| Formula | System | Functional | Remark | Reaction energy (from the separated reactants to the adsorbed products) [eV] |
|---|---|---|---|---|
| (001)-oriented monoclinic HfO$_{2}$ with an aminated surface of 3.8 NH$_{2}$ bridges and 3.8 OH bridges per nm² | reaction MoOCl4 → MoOCl3* + Cl*, 1.06 nm² supercell | ωB97M-V//r2SCAN+rVV10 | not checked against measurements; the slab has a lower form | -1.92 |